Simulation summary

We ran r2SCAN ΔSCF on r2SCAN+rVV10 geometries on a surface Ir atom (bonded to 9 Ir, and to Ti of the adsorbate; level with the adsorbate-free surface's top heavy atom) beside intact adsorbed TiI4 on bare Ir(111) (coverage 0.98 per nm²) (remark: its lab check passed, but had no case like this; partly dissociated, with a bond stretched by over 18%; at best metastable, as a reacted form is lower) and found that its Ir 4f7/2 BE (vs. EF, one-point calibration to experiment) is 60.52 eV, its binding energy offset of the iridium 4f7/2 photoemission peak from the substrate's own peak is -0.28 eV, its ΔBE_initial(Ir 4f7/2) vs. substrate peak is -0.48 eV and its Ir 4f7/2 final-state shift vs. the substrate line is 0.20 eV.